First-principles data

1. Ba1 Co1 Hf4 K3 O12(11-20) surface (space group P3m1): r2SCAN+rVV10 ionization potential 5.41 eV
2. mercury tin sulfide HgSnS (space group P2<sub>1</sub>/m), (10-1)-oriented surface: r2SCAN+rVV10 ionization potential 4.29 eV
3. As1 Be1 Ga1 Te1(11-20) surface (space group P3m1): r2SCAN+rVV10 ionization potential 5.26 eV
4. SmWO3N (space group P-1), (001) surface: DFT-r2SCAN (remark: 4f levels left out) ionization potential 6.81 eV
5. Ge1 O6 Ti2(110) surface (space group Pbcn): DFT-r2SCAN ionization potential 7.29 eV
6. B1 C1 P1 Si1(11-20) surface (space group R3m): r2SCAN+rVV10 ionization potential 5.40 eV
7. Ga3 P2 Se1(0001) surface (space group P-3m1): r2SCAN+rVV10 ionization potential 4.45 eV
8. Cd2 S1 Se1(11-20) surface (space group R3m): DFT-r2SCAN ionization potential 6.07 eV
9. CsSrAsSe4 (space group P212121), (100) surface: r2SCAN+rVV10 ionization potential 4.90 eV
10. Ca1 N2 Si1(100) surface (space group Pna2<sub>1</sub>): DFT-r2SCAN ionization potential 3.47 eV
11. As2 Sn1 Te4(0001) surface (space group R-3m): r2SCAN+rVV10 ionization potential 4.84 eV
12. Br1 Ge2(0001) surface (space group P-3m1): r2SCAN+rVV10 ionization potential 5.69 eV
13. B2 Mo1 O6(100) surface (space group C2): DFT-r2SCAN ionization potential 9.22 eV
14. LiGaGe2Si5As2 (space group P21/m), (001) surface: r2SCAN+rVV10 ionization potential 3.24 eV
15. Ca3Mg6SnGeSi3 (space group P63), (11-20) surface: DFT-r2SCAN ionization potential 2.54 eV
16. gallium selenide Ga<sub>2</sub>Se<sub>5</sub> (space group I4/m), (110)-oriented surface: DFT-r2SCAN ionization potential 5.79 eV
17. CuAlSi2As4 (space group Pc), (010) surface: DFT-r2SCAN ionization potential 5.12 eV
18. Bi2 Si1 Te4(0001) surface (space group R-3m): r2SCAN+rVV10 ionization potential 5.09 eV
19. Hf3 K2 O8(100) surface (space group C2/m): DFT-r2SCAN ionization potential 3.27 eV
20. hafnium tin sulfide HfSn<sub>2</sub>S<sub>4</sub> (space group Pbam), (110)-oriented surface: r2SCAN+rVV10 ionization potential 5.40 eV
21. As2 Be2 O7(010) surface (space group Pmn2<sub>1</sub>): DFT-r2SCAN ionization potential 8.36 eV
22. cesium chromium telluride Cs<sub>6</sub>Cr<sub>7</sub>Te<sub>10</sub> (space group Amm2), (010)-oriented surface: DFT-r2SCAN ionization potential 2.98 eV
23. As1 Cd2 In1 S2(010) surface (space group Cmc2<sub>1</sub>): r2SCAN+rVV10 ionization potential 5.52 eV
24. cadmium zinc sulfide Cd<sub>3</sub>ZnS<sub>4</sub> (space group I-42m), (102)-oriented surface: DFT-r2SCAN ionization potential 6.27 eV
25. sodium silver indium selenide NaAgIn<sub>2</sub>Se<sub>4</sub> (space group P2/c), (10-1)-oriented surface: r2SCAN+rVV10 ionization potential 5.23 eV
26. As4 Pd1 S2 Se6 Tl2(001) surface (space group P-1): r2SCAN+rVV10 ionization potential 5.21 eV
27. magnesium nitride Mg<sub>3</sub>N<sub>2</sub> (space group R3m), (11-20)-oriented surface: DFT-r2SCAN ionization potential 4.13 eV
28. lithium calcium antimonide LiCaSb (space group Pnma), (210)-oriented surface: DFT-r2SCAN ionization potential 4.30 eV
29. As1 Cd1 Sb1 Zn1(100) surface (space group Pca2<sub>1</sub>): DFT-r2SCAN ionization potential 4.78 eV
30. potassium palladium phosphide K<sub>2</sub>PdP<sub>2</sub> (space group Cmcm), (110)-oriented surface: r2SCAN+rVV10 ionization potential 1.79 eV
31. cadmium zinc selenide CdZn<sub>3</sub>Se<sub>4</sub> (space group C2), (102)-oriented surface: r2SCAN+rVV10 ionization potential 5.96 eV
32. zinc titanium molybdenum oxide ZnTiMoO<sub>6</sub> (space group Pbcn), (010)-oriented surface: DFT-r2SCAN ionization potential 7.36 eV